First-principles data

compound & theory & remark & rate per path of exchange with a surface atom (25 °C) [s⁻¹] & rate per path of exchange with a surface atom (100 °C) [s⁻¹] & rate per path of exchange with a surface atom (250 °C) [s⁻¹] & rate per path of exchange with a surface atom (400 °C) [s⁻¹] \\
\hline
a single Co adatom on Al(111) with Ga in a quarter of its top layer & transition-state theory on PBEsol with r2SCAN+rVV10's prefactor & not checked against measurements; a lower route may have been missed; the adatom is metastable, as it's lower once it enters or rearranges the surface; functionals disagree on its spin; the added element's arrangement is assumed; the prefactor is assumed, and may be tenfold off & 9.4e+08 & 5e+09 & 3.3e+10 & 9.6e+10 \\